First-principles data

With PBEsol+DMFT, we obtain for Zr2CoNi3Si4 [P-4m2] a largest lasting magnetic moment of any d shell in the paramagnetic regime of 0.317 μ_B and a maximum instantaneous local moment of a d shell of 1.390 μ_B.
Calculations on the (110) surface of Y2CuO4 [Cmce] (9.8 Å film) with PBEsol+DMFT yield a largest lasting magnetic moment of any d shell in the paramagnetic regime of 0.107 μ_B and a maximum instantaneous local moment of a d shell of 0.888 μ_B.
Calculations on N_O (site 4 of 6) in In2CrMnO6 [P1] (sublattice concentration 1/18) with PBEsol+DMFT yield a largest lasting magnetic moment of any d shell in the paramagnetic regime of 3.892 μ_B and a maximum instantaneous local moment of a d shell of 3.966 μ_B.
Calculations on Hf_Mn in MnCo2Al4 [R-3m] (sublattice concentration 1/6) with PBEsol+DMFT yield a largest lasting magnetic moment of any d shell in the paramagnetic regime of 2.818 μ_B and a maximum instantaneous local moment of a d shell of 3.107 μ_B.
Calculations on P_C in MgFe3C [R-3m] (sublattice concentration 1/7) with PBEsol+DMFT yield a largest lasting magnetic moment of any d shell in the paramagnetic regime of 1.106 μ_B and a maximum instantaneous local moment of a d shell of 1.984 μ_B.
With PBEsol+DMFT, we obtain for ScAlNb2O8 [Cm] a largest lasting magnetic moment of any d shell in the paramagnetic regime of 0.070 μ_B and a maximum instantaneous local moment of a d shell of 1.371 μ_B.
Calculations on a slab model of the (111) surface of K2VBr6 (~12 Å thick, indexed on the ordered crystal's axes) with PBEsol+DMFT yield a largest lasting magnetic moment of any d shell in the paramagnetic regime of 1.106 μ_B and a maximum instantaneous local moment of a d shell of 1.744 μ_B.
Calculations on a neutral Sc vacancy (site 1 of 3) in Sc2ZrCo3 [P-3m1] (36-atom cell) with PBEsol+DMFT yield a largest lasting magnetic moment of any d shell in the paramagnetic regime of 0.362 μ_B and a maximum instantaneous local moment of a d shell of 1.468 μ_B.
Calculations on the (110) Ti3GaO surface [Cmcm] (8.9 Å thick layer) with PBEsol+DMFT yield a largest lasting magnetic moment of any d shell in the paramagnetic regime of 0.435 μ_B, a maximum instantaneous local moment of a d shell of 1.661 μ_B and a quasiparticle mass enhancement of 1.310.
With PBEsol+DMFT, we obtain for a neutral V-on-P antisite (9-fold site) in HfV6P4 [P-6m2] (33-atom cell) a largest lasting magnetic moment of any d shell in the paramagnetic regime of 0.401 μ_B and a maximum instantaneous local moment of a d shell of 1.892 μ_B.
Calculations on the (110) NbW3 surface [Fm-3m] (4.5 Å thick layer) with PBEsol+DMFT yield a largest lasting magnetic moment of any d shell in the paramagnetic regime of 0.093 μ_B, a maximum instantaneous local moment of a d shell of 1.725 μ_B and a quasiparticle mass enhancement of 1.028.
Calculations on V2TiMoO8 [Immm] with PBEsol+DMFT yield a largest lasting magnetic moment of any d shell in the paramagnetic regime of 1.889 μ_B and a maximum instantaneous local moment of a d shell of 2.171 μ_B.
With PBEsol+DMFT, we obtain for Pd_Al in D0c Pt3Al (with 12.5% palladium) a largest lasting magnetic moment of any d shell in the paramagnetic regime of 0.072 μ_B and a maximum instantaneous local moment of a d shell of 0.762 μ_B.
Calculations on Mn substituting for Y in Y2BiO2 [I4/mmm] (1 in 10) with PBEsol+DMFT yield a largest lasting magnetic moment of any d shell in the paramagnetic regime of 3.864 μ_B and a maximum instantaneous local moment of a d shell of 3.945 μ_B.
Calculations on NiFe2Se4 [C2/m] with PBEsol+DMFT yield a largest lasting magnetic moment of any d shell in the paramagnetic regime of 0.694 μ_B, a maximum instantaneous local moment of a d shell of 1.852 μ_B and a quasiparticle mass enhancement of 1.735.
With PBEsol+DMFT, we obtain for V3MnIr4 [Cmmm] a largest lasting magnetic moment of any d shell in the paramagnetic regime of 1.818 μ_B and a maximum instantaneous local moment of a d shell of 2.663 μ_B.
Calculations on a neutral Si-on-Fe antisite in MnFeSi2 [P4/mmm] (32-atom cell) with PBEsol+DMFT yield a largest lasting magnetic moment of any d shell in the paramagnetic regime of 0.257 μ_B and a maximum instantaneous local moment of a d shell of 1.773 μ_B.
Calculations on alpha-FeMoO4 [C2/m] with PBEsol+DMFT yield a largest lasting magnetic moment of any d shell in the paramagnetic regime of 3.784 μ_B and a maximum instantaneous local moment of a d shell of 3.826 μ_B.
Calculations on Sc2TiSnN [P4/mmm] with PBEsol+DMFT yield a largest lasting magnetic moment of any d shell in the paramagnetic regime of 0.510 μ_B and a maximum instantaneous local moment of a d shell of 1.642 μ_B.
With PBEsol+DMFT, we obtain for C substituting for O in SrRu2O6 [P-31m] (16.7% C) a largest lasting magnetic moment of any d shell in the paramagnetic regime of 0.516 μ_B and a maximum instantaneous local moment of a d shell of 1.721 μ_B.
Calculations on the (110) MgNiN surface [P4/mmm] (6.6 Å thick layer) with PBEsol+DMFT yield a largest lasting magnetic moment of any d shell in the paramagnetic regime of 0.250 μ_B, a maximum instantaneous local moment of a d shell of 1.053 μ_B and a quasiparticle mass enhancement of 1.699.
With PBEsol+DMFT, we obtain for KMnCl3 [P21/m] (remark: not the ground state) a largest lasting magnetic moment of any d shell in the paramagnetic regime of 4.863 μ_B and a maximum instantaneous local moment of a d shell of 4.876 μ_B.
Calculations on O_N (site 4 of 7) in HfZr2Ti4N7 [R3m] (with 14.3% oxygen) with PBEsol+DMFT yield a largest lasting magnetic moment of any d shell in the paramagnetic regime of 0.183 μ_B and a maximum instantaneous local moment of a d shell of 1.462 μ_B.
With PBEsol+DMFT, we obtain for CoNi2AuN [P2/m] a largest lasting magnetic moment of any d shell in the paramagnetic regime of 1.176 μ_B and a maximum instantaneous local moment of a d shell of 1.679 μ_B.
With PBEsol+DMFT, we obtain for SrVO2H [P4/mmm] a largest lasting magnetic moment of any d shell in the paramagnetic regime of 1.850 μ_B and a maximum instantaneous local moment of a d shell of 2.201 μ_B.
Calculations on a (10-10) film of TaCrAlC (about 8 Å thick (on the ordered crystal's own axes)) with PBEsol+DMFT yield a largest lasting magnetic moment of any d shell in the paramagnetic regime of 2.321 μ_B and a maximum instantaneous local moment of a d shell of 2.929 μ_B.
Calculations on CaMgRuH6 [F-43m] with PBEsol+DMFT yield a largest lasting magnetic moment of any d shell in the paramagnetic regime of 0.039 μ_B and a maximum instantaneous local moment of a d shell of 1.202 μ_B.
Calculations on Mn3Au4 [I4/mmm] with PBEsol+DMFT (remark: not the ground state) yield a largest lasting magnetic moment of any d shell in the paramagnetic regime of 3.823 μ_B and a maximum instantaneous local moment of a d shell of 3.918 μ_B.
With PBEsol+DMFT, we obtain for the (11-20) surface of MoAs [P-6m2] (6.6 Å film) a largest lasting magnetic moment of any d shell in the paramagnetic regime of 0.589 μ_B, a maximum instantaneous local moment of a d shell of 1.934 μ_B and a quasiparticle mass enhancement of 1.379.
With PBEsol+DMFT, we obtain for the (311) L12 FePd3 surface (3.5 Å thick layer) a largest lasting magnetic moment of any d shell in the paramagnetic regime of 3.134 μ_B and a maximum instantaneous local moment of a d shell of 3.209 μ_B.
With PBEsol+DMFT, we obtain for Fe8Co2Si [C2/m] a largest lasting magnetic moment of any d shell in the paramagnetic regime of 2.050 μ_B and a maximum instantaneous local moment of a d shell of 2.458 μ_B.
Calculations on Mn_Zn in Zn2AlTe4 [P-42m] (sublattice concentration 1/8) with PBEsol+DMFT yield a largest lasting magnetic moment of any d shell in the paramagnetic regime of 4.047 μ_B and a maximum instantaneous local moment of a d shell of 4.135 μ_B.